Calculated properties

r2SCAN run on Zr6Ti4Al3Sb3 in P-62m finished: atomic volume = 19.9 Å³/atom
r2SCAN run on Mg2InSbO6 in R3 finished: atomic volume = 11.2 Å³/atom
r2SCAN run on La2Rh in R-3m finished: atomic volume = 32.2 Å³/atom
r2SCAN run on LiCo3Ga4 in Pmmm finished: atomic volume = 12.1 Å³/atom